Calculated properties

crystal; case; functional; remark; result
InGaZnO4 (amorphous, low density, 5.53 g/cm³); O atom (bonded to 2 Ga and 1 Zn at 1.82 to 1.97 Å), pristine, quenched model 1; LAK on r2SCAN geometries; "such values missed their lab check; a learned potential made the glass"; ¹⁷O quadrupole coupling constant (C_Q) 5.07 MHz
amorphous In-Ga-Zn-O (In:Ga:Zn = 3:1:1); "O atom (bonded to 4 In; 3.80 Å from the defect) at interstitial H (charge -1; as a hydroxyl; nearest metals In at 2.4 Å, In at 2.5 Å, In at 2.9 Å, Ga at 2.9 Å and Ga at 3.3 Å)"; LAK on r2SCAN geometries; "such values missed their lab check; a learned potential made the glass; metals trap two of the electrons, and in HSE06 such forms are almost never as stable as charge +1"; ¹⁷O quadrupole coupling constant (C_Q) -2.14 MHz
amorphous In-Ga-Zn-O (In:Ga:Zn = 1:1:4); "O atom (bonded to 1 Ga and 3 Zn; 2.89 Å from the defect) at interstitial H (charge -1; as H on metal; nearest metals Ga at 1.5 Å, In at 2.3 Å, Zn at 2.5 Å, Zn at 2.5 Å and Zn at 3.1 Å)"; r2SCAN meta-GGA; "such values missed their lab check; a learned potential made the glass; usually not the lowest form at this charge; includes a lasting rearrangement of the glass"; "¹⁷O quadrupole coupling constant (C_Q) -3.27 MHz; ηQ 0.61"
amorphous In-Ga-Zn-O (In:Ga:Zn = 1:3:6); O atom (bonded to 1 Ga and 3 Zn at 1.92 to 2.11 Å), pristine, quenched model 2; LAK on r2SCAN geometries; "such values missed their lab check; a learned potential made the glass"; ¹⁷O quadrupole coupling constant (C_Q) 3.31 MHz
amorphous In2O3; "O atom (bonded to 3 In; 3.83 Å from the defect) (the higher in coupling of 2 such) at an O vacancy (charge +2; the missing O was bonded to 3 In; nearest metals In at 2.4 Å, In at 2.6 Å, In at 2.8 Å, In at 3.8 Å and In at 3.9 Å)"; LAK on r2SCAN geometries; "such values missed their lab check; a learned potential made the glass"; ¹⁷O quadrupole coupling constant (C_Q) 5.01 MHz
amorphous InZnO_x (In/Zn = 1/3); "O atom (bonded to 2 In and 2 Zn; 3.87 Å from the defect) at an O vacancy holding one H (charge -1; as H on metal; the missing O was bonded to 1 In and 3 Zn; nearest metals Zn at 2.0 Å, Zn at 2.1 Å, Zn at 2.4 Å, In at 2.5 Å and Zn at 3.1 Å)"; r2SCAN meta-GGA; "such values missed their lab check; a learned potential made the glass; it may ionize in a larger cell; metals trap two of the electrons, and in HSE06 such forms are almost never as stable as charge +1; includes a lasting rearrangement of the glass"; "¹⁷O quadrupole coupling constant (C_Q) 3.47 MHz; ηQ 0.57"
amorphous In-Ga-Zn-O (In:Ga:Zn = 5:1:3); O atom (bonded to 3 In and 1 Zn at 2.11 to 2.35 Å), pristine, quenched model 1; LAK on r2SCAN geometries; "such values missed their lab check; a learned potential made the glass"; ¹⁷O quadrupole coupling constant (C_Q) 3.59 MHz
amorphous Ga-Zn oxide (Ga:Zn = 5:1); "O atom (bonded to 2 Ga and 1 Zn; 2.85 Å from the defect) at an O vacancy holding one H (charge +1; as H on metal; the missing O was bonded to 3 Ga; nearest metals Ga at 1.7 Å, Ga at 1.8 Å, Ga at 2.2 Å, Ga at 3.5 Å and Ga at 3.5 Å)"; r2SCAN meta-GGA; "such values missed their lab check; a learned potential made the glass"; "¹⁷O quadrupole coupling constant (C_Q) 4.98 MHz; ηQ 0.64"
amorphous In-Ga-Zn-O (In:Ga:Zn = 2:1:2); "O atom (bonded to 3 In; 3.43 Å from the defect) at an O vacancy (charge 0; the missing O was bonded to 1 In, 1 Ga and 1 Zn; nearest metals Ga at 1.5 Å, Zn at 1.6 Å, In at 2.2 Å, Zn at 3.3 Å and Zn at 3.4 Å)"; r2SCAN meta-GGA; "such values missed their lab check; a learned potential made the glass"; "¹⁷O quadrupole coupling constant (C_Q) 2.59 MHz; ηQ 0.77"
amorphous In-Ga-Zn-O (In:Ga:Zn = 3:1:2); O atom (bonded to 2 In and 2 Zn at 1.95 to 2.21 Å), pristine, quenched model 6; r2SCAN with semicore states; "such values missed their lab check; a learned potential made the glass"; ¹⁷O quadrupole coupling constant (C_Q) 1.51 MHz
amorphous Ga-Zn oxide (Ga:Zn = 2:1); O atom (bonded to 1 Ga and 2 Zn at 1.81 to 1.94 Å), defect-free, quenched sample 2; LAK on r2SCAN geometries; "such values missed their lab check; a learned potential made the glass"; ¹⁷O quadrupole coupling constant (C_Q) -3.75 MHz
amorphous In-Ga-Zn-O (In:Ga:Zn = 3:2:1); "O atom (bonded to 3 In; 1.79 Å from the defect) at interstitial H (charge +1; as a hydroxyl; nearest metals In at 2.5 Å, In at 2.7 Å, In at 2.7 Å, In at 2.9 Å and Ga at 2.9 Å)"; r2SCAN meta-GGA; "such values missed their lab check; a learned potential made the glass"; "¹⁷O quadrupole coupling constant (C_Q) 4.79 MHz; ηQ 0.89"
amorphous InGaO_x (In/Ga = 3/1); "O atom (bonded to 1 In and 2 Ga; 3.42 Å from the defect) at an O vacancy holding two H (charge +2; as one H on metal and a hydroxyl; the missing O was bonded to 1 In and 2 Ga; nearest metals Ga at 1.7 Å, Ga at 2.2 Å, In at 2.4 Å, In at 3.2 Å and Ga at 3.4 Å)"; r2SCAN meta-GGA; "such values missed their lab check; a learned potential made the glass; includes a lasting rearrangement of the glass"; "¹⁷O quadrupole coupling constant (C_Q) 6.10 MHz; ηQ 0.31"
amorphous In-Ga-Zn-O (In:Ga:Zn = 10:1:1); O atom (bonded to 2 In and 1 Ga at 1.81 to 2.13 Å), pristine, quenched model 1; r2SCAN meta-GGA; "such values missed their lab check; a learned potential made the glass"; "¹⁷O quadrupole coupling constant (C_Q) 4.74 MHz; ηQ 0.26"
amorphous In-Ga-Zn-O (In:Ga:Zn = 4:1:1); "O atom (bonded to 3 In; 3.96 Å from the defect) at an O vacancy holding one H (charge -1; as H on metal; the missing O was bonded to 4 In; nearest metals In at 1.8 Å, In at 2.0 Å, In at 2.6 Å, In at 2.8 Å and In at 3.4 Å)"; LAK on r2SCAN geometries; "such values missed their lab check; a learned potential made the glass; it may ionize in a larger cell; metals trap two of the electrons, and in HSE06 such forms are almost never as stable as charge +1"; ¹⁷O quadrupole coupling constant (C_Q) 3.90 MHz
amorphous In-Ga-Zn-O (In:Ga:Zn = 2:1:1); O atom (bonded to 3 In and 1 Zn at 1.92 to 2.56 Å), pristine, quenched model 2; r2SCAN with semicore states; "such values missed their lab check; a learned potential made the glass"; ¹⁷O quadrupole coupling constant (C_Q) 3.76 MHz
amorphous GaZnO_x (Ga/Zn = 1/5); "O atom (bonded to 4 Zn; 3.94 Å from the defect) at interstitial H (charge -1; as H on metal; nearest metals Zn at 1.6 Å, Zn at 1.7 Å, Zn at 3.2 Å, Zn at 3.2 Å and Zn at 3.2 Å)"; r2SCAN meta-GGA; "such values missed their lab check; a learned potential made the glass; usually not the lowest form at this charge"; "¹⁷O quadrupole coupling constant (C_Q) 2.77 MHz; ηQ 0.46"
amorphous In-Ga-Zn oxide (In:Ga:Zn = 2:2:1); O atom (bonded to 1 In, 2 Ga and 1 Zn at 1.90 to 2.19 Å), defect-free, quenched sample 2; r2SCAN with semicore states; "such values missed their lab check; a learned potential made the glass"; ¹⁷O quadrupole coupling constant (C_Q) -3.59 MHz
amorphous InGaO_x (In/Ga = 1/1); O atom (bonded to 2 In and 1 Ga at 1.94 to 2.19 Å), pristine, quenched model 1; LAK on r2SCAN geometries; "such values missed their lab check; a learned potential made the glass"; ¹⁷O quadrupole coupling constant (C_Q) -4.02 MHz
amorphous In-Ga-Zn oxide (In:Ga:Zn = 2:3:1); "O atom (bonded to 3 In; 3.95 Å from the defect) at an O vacancy (charge +2; the missing O was bonded to 1 In and 2 Ga; nearest metals In at 2.2 Å, Ga at 2.2 Å, Ga at 2.3 Å, In at 3.4 Å and Zn at 3.4 Å)"; HSE06 on r2SCAN geometries; "such values missed their lab check; a learned potential made the glass"; ¹⁷O quadrupole coupling constant (C_Q) 5.69 MHz
amorphous InZnO_x (In/Zn = 1/1); O atom (bonded to 3 In at 2.03 to 2.17 Å), pristine, quenched model 1; r2SCAN meta-GGA; "such values missed their lab check; a learned potential made the glass"; "¹⁷O quadrupole coupling constant (C_Q) 6.13 MHz; ηQ 0.18"
amorphous In-Ga-Zn oxide (In:Ga:Zn = 1:1:2); "O atom (bonded to 1 In, 1 Ga and 2 Zn; 3.36 Å from the defect) at interstitial H (charge -1; as H on metal; nearest metals Zn at 1.7 Å, Ga at 1.7 Å, Zn at 2.9 Å, Zn at 3.0 Å and In at 3.3 Å)"; HSE06 on r2SCAN geometries; "such values missed their lab check; a learned potential made the glass; usually not the lowest form at this charge; includes a lasting rearrangement of the glass"; ¹⁷O quadrupole coupling constant (C_Q) 4.49 MHz
amorphous InGaO_x (In/Ga = 1/2); O atom (bonded to 1 In and 2 Ga at 1.90 to 2.15 Å), pristine, quenched model 2; LAK on r2SCAN geometries; "such values missed their lab check; a learned potential made the glass"; ¹⁷O quadrupole coupling constant (C_Q) 3.05 MHz